hcp Ir by PET-OMAD-S (machine-learned potential) => c44 127.1 GPa, highest Γ-point phonon frequency of the simulation cell 202.1 cm⁻¹, Hill-averaged Poisson ratio 0.288, longitudinal wave speed c_L in a polycrystal 5.134 km/s, polycrystalline transverse sound velocity 2.802 km/s, θ_D^el 385.7 K; vs measured: Ir (A1, Fm-3m): Debye temperature = 425 K; Ir (Fm-3m): longitudinal speed of sound = 5.38 km/s (298 K); Ir (cubic, Fm-3m): transverse speed of sound = 3.14 km/s (0 K); Ir (fcc, Fm-3m): Poisson's ratio = 0.26 (293 K)
Ti2MoGa in No. 225 by GGA-PBEsol => c44 78.15 GPa, Hill-averaged Poisson ratio 0.344, longitudinal wave speed c_L in a polycrystal 5.829 km/s, polycrystalline transverse sound velocity 2.843 km/s, θ_D^el 383.6 K
Zr7Au in P4/mmm by PET-OMAD-S (machine-learned potential) (remark: doubtful: it relaxed to a cell whose proportions differ from the given one's by over 8%) => c44 39.89 GPa, Hill-averaged Poisson ratio 0.383, longitudinal wave speed c_L in a polycrystal 3.930 km/s, polycrystalline transverse sound velocity 1.709 km/s, θ_D^el 208.0 K
NbAl in No. 187 by PET-OMAD-S (machine-learned potential) => c44 86.45 GPa, Hill-averaged Poisson ratio 0.352, longitudinal wave speed c_L in a polycrystal 5.825 km/s, polycrystalline transverse sound velocity 2.780 km/s, θ_D^el 363.4 K
Cd3Mg2Se2Te3 in No. 160 by MACE-MPA-0+D3(BJ) (machine-learned potential) => c44 10.06 GPa, Hill-averaged Poisson ratio 0.370, longitudinal wave speed c_L in a polycrystal 3.467 km/s, polycrystalline transverse sound velocity 1.577 km/s, θ_D^el 167.1 K
Ti3Zn2Si in No. 123 by PET-OMat-S (machine-learned potential) => c44 83.95 GPa, Hill-averaged Poisson ratio 0.325, longitudinal wave speed c_L in a polycrystal 5.608 km/s, polycrystalline transverse sound velocity 2.858 km/s, θ_D^el 385.5 K
Nb2CuC in P63/mmc by SevenNet-l3i5 (machine-learned potential) => c44 86.46 GPa, Hill-averaged Poisson ratio 0.354, longitudinal wave speed c_L in a polycrystal 5.919 km/s, polycrystalline transverse sound velocity 2.813 km/s, θ_D^el 387.4 K
LaHfRh2 in No. 123 by PET-OMat-S (machine-learned potential) => c44 16.84 GPa, Hill-averaged Poisson ratio 0.384, longitudinal wave speed c_L in a polycrystal 3.813 km/s, polycrystalline transverse sound velocity 1.653 km/s, θ_D^el 204.5 K